Computed values

the elementary step Si3H8* → SiH3SiHSiH3* + H* on the Cp-precovered (4.0 per nm²) Si-terminated CoSi2(111) surface (periodic surface cell of 1.49 square nanometres) was studied in RPBE//rev-vdW-DF2 (remark: the layer has a lower arrangement that the search missed; the barrier may be too high, as the path starts above the reactants' lowest state; the reactant is unbound in this method, so this means little), where its activation barrier from the adsorbed reactant equals 2.08 eV.